Compound & Case & Functional & Result \\
\hline
gas-phase pre-insertion complex of TiF$_4$ and SiCl$_2$ leading to Ti(SiCl$_2$F)F$_3$ & spin-zero state & ωB97X-D3(BJ) & entropy relative to the separated reactants at 298 K and 1 bar -147.2 J/(mol K); internuclear distance R(Ti–Cl) of the additional bond between the two reactant fragments 2.32 Å; Mayer bond order for the additional inter-reactant Ti-Cl bond 0.76; Hirshfeld fragment charge (first reactant) -0.06 e \\
reactant-complex minimum on the gas-phase potential energy surface for HfCl$_4$ + SiH(NH$_2$)$_3$ → HfHCl$_3$ + SiCl(NH$_2$)$_3$ & singlet; second reactant: a molecular model of a hydride on nitride; surface modeled: silicon nitride & ωB97X-D3(BJ) & entropy relative to the separated reactants at 298 K and 1 bar -185.7 J/(mol K); internuclear distance R(Hf–N) of the additional bond between the two reactant fragments 2.38 Å; Mayer bond order for the additional inter-reactant Hf-N bond 0.43; Hirshfeld fragment charge (first reactant) -0.41 e \\
reactant complex of the gas-phase abstraction Ru(EtCp)(dmpd) + H → Ru(cyclo[C(CHCH3)CHCHCHCH])(dmpd) + H2 & doublet; dmpd: 2,4-dimethylpentadienyl & ωB97X-D3(BJ) & entropy relative to the separated reactants at 298 K and 1 bar -60.1 J/(mol K); Hirshfeld fragment charge (first reactant) -0.02 e; total spin population on the atoms of the first reactant 0.03 \\
the reactant complex of the gas-phase reaction Hf(MeCp)2(CH3)2 + HOSiH2OSiH2OH → Hf(OSiH2OSiH2OH)(MeCp)2(CH3) + CH4 & singlet; second reactant: a molecular model of a pair of neighbouring silanols; surface modeled: silica & ωB97X-D3(BJ) & entropy relative to the separated reactants at 298 K and 1 bar -176.3 J/(mol K); Hirshfeld fragment charge (first reactant) 0.09 e \\
the reactant complex of the gas-phase protolysis Rh(acac)(cod) + N2H4 → Rh(NH2NH)(cod) + Hacac & singlet; Hacac: acetylacetone (enol), acac: acetylacetonate, cod: 1,5-cyclooctadiene & ωB97X-D3(BJ) & entropy relative to the separated reactants at 298 K and 1 bar -146.5 J/(mol K); Hirshfeld fragment charge (first reactant) 0.06 e \\
product complex for the gas-phase abstraction reaction RhCl(PF3)2 + SiH3 → Rh(PF3)2 + SiH3Cl & doublet & ωB97X-D3(BJ) & entropy relative to the separated reactants at 298 K and 1 bar -136.8 J/(mol K); internuclear distance R(Rh–Si) of the additional bond between the two reactant fragments 2.34 Å; Mayer bond order for the additional inter-reactant Rh-Si bond 0.62; length of the shorter additional bond between the reactants (Rh-H) 1.87 Å; Mayer bond order of the shorter additional Rh-H bond between the two reactants 0.27; d(Rh–H) of the longer extra bond linking the two reactants 1.90 Å \\
prereaction complex for gas-phase formation of MoO(NH$_2$NH)Cl$_3$ and HCl from MoOCl$_4$ and N$_2$H$_4$ by protonolysis & spin-zero state & ωB97X-D3(BJ) & entropy relative to the separated reactants at 298 K and 1 bar -152.9 J/(mol K); Hirshfeld fragment charge (first reactant) -0.14 e \\
the product complex of the gas-phase reaction Al(CH3)3 + SiF(OSiH3)3 → Al(CH3)2F + Si(CH3)(OSiH3)3 & singlet; second reactant: a molecular model of a fluoride; surface modeled: silica & ωB97X-D3(BJ) & entropy relative to the separated reactants at 298 K and 1 bar -193.8 J/(mol K); internuclear distance R(Al–O) of the additional bond between the two reactant fragments 1.96 Å; Mayer bond order for the additional inter-reactant Al-O bond 0.46; Hirshfeld fragment charge (first reactant) 0.05 e \\
prereaction complex for gas-phase formation of Cu(CH$_3$O) and HI from CuI and CH$_3$OH by protonolysis & spin-zero state & ωB97X-D3(BJ) & entropy relative to the separated reactants at 298 K and 1 bar -129.7 J/(mol K); Hirshfeld fragment charge (first reactant) -0.21 e \\
the reactant complex of the gas-phase insertion In(CH3)3 + SiH2 → In(SiH2CH3)(CH3)2 & singlet & ωB97X-D3(BJ) & entropy relative to the separated reactants at 298 K and 1 bar -128.1 J/(mol K); Hirshfeld fragment charge (first reactant) 0.20 e \\
an intermediate of the gas-phase ligand exchange RhCl(CO)2 + SiH(CH3)3 → RhH(CO)2 + SiCl(CH3)3 & singlet, whose only reacting bonds are the old Rh-Cl and the new Rh-H & ωB97X-D3(BJ) & entropy relative to the separated reactants at 298 K and 1 bar -168.1 J/(mol K); internuclear distance R(Rh–Si) of the additional bond between the two reactant fragments 2.33 Å; Mayer bond order for the additional inter-reactant Rh-Si bond 0.90; Hirshfeld fragment charge (first reactant) 0.00 e \\
reactant complex of the gas-phase protolysis MoOCl4 + (CH3)2NNH2 → MoO(CH3N(CH3)NH)Cl3 + HCl & spin-zero state & ωB97X-D3(BJ) & entropy relative to the separated reactants at 298 K and 1 bar -189.2 J/(mol K); Hirshfeld fragment charge (first reactant) -0.56 e \\
reactant complex of the gas-phase ligand exchange Mo(CH2CHCH2)Cp(CO)2 + AlCl3 → Mo(CH2CHCH2)Cl(CO)2 + AlCpCl2 & spin-zero state & ωB97X-D3(BJ) & entropy relative to the separated reactants at 298 K and 1 bar -176.4 J/(mol K); internuclear distance R(O–Al) of the additional bond between the two reactant fragments 1.90 Å; Mayer bond order for the additional inter-reactant O-Al bond 0.60; Hirshfeld fragment charge (first reactant) 0.32 e \\
reactant complex (RC) of CH$_3$C(O)OH(g) + cyclo[OSiH$_2$OSiH$_2$](g) → CH$_3$C(O)OSiH$_2$OSiH$_2$OH(g) & singlet; second reactant: a molecular model of a siloxane ring of two Si; surface modeled: silica & ωB97X-D3(BJ) & entropy relative to the separated reactants at 298 K and 1 bar -153.8 J/(mol K); Hirshfeld fragment charge (first reactant) 0.11 e \\
gas-phase MoCl$_4$ + SiH$_2$I$_2$ ligand-exchange product complex before dissociation into MoCl$_3$I and SiH$_2$ClI & S = 1 & ωB97X-D3(BJ) & entropy relative to the separated reactants at 298 K and 1 bar -157.0 J/(mol K); Hirshfeld fragment charge (first reactant) -0.07 e; total spin population on the atoms of the first reactant 1.92 \\
gas-phase pre-insertion complex of Al(CH$_3$)$_2$Cl and SiCl$_2$ leading to Al(SiCl$_2$CH$_3$)(CH$_3$)Cl & spin-zero state & ωB97X-D3(BJ) & entropy relative to the separated reactants at 298 K and 1 bar -176.9 J/(mol K); internuclear distance R(Al–Cl) of the additional bond between the two reactant fragments 2.31 Å; Mayer bond order for the additional inter-reactant Al-Cl bond 0.60; internuclear distance R(Cl–Si) of the additional bond between the two reactant fragments 2.33 Å; Mayer bond order for the additional inter-reactant Cl-Si bond 0.68; Hirshfeld fragment charge (first reactant) 0.00 e \\